Calculated properties

formula & symmetry & system & functional & remark & isotropic ²⁷Al hyperfine coupling a [MHz] & axial ²⁷Al hyperfine coupling b (A∥ = a + 2b) [MHz] \\
\hline
wurtzite AlN & P63mc & Ca on Al's site next to interstitial H, charge -1, spin 1/2, about Cs symmetry, nucleus: Al with 4 N at 1.82 to 1.91 Å, 3.91 Å from the atom with the most spin, mean of 2 alike & PBEsol on HSE06 geometries & this charge is never the stable one; the isotropic part lacks core polarization & 41.8 & 3.99 \\
α-aluminum(III) oxide & R$\bar{3}$c, No. 167 & Pt-for-Al substitution, charge 0, spin 1/2, about C1 symmetry, nucleus: Al with 6 O at 1.84 to 1.99 Å, 2.81 Å from the atom with the most spin & PBEsol on HSE06 geometries & the isotropic part lacks core polarization & -5.54 & 0.60 \\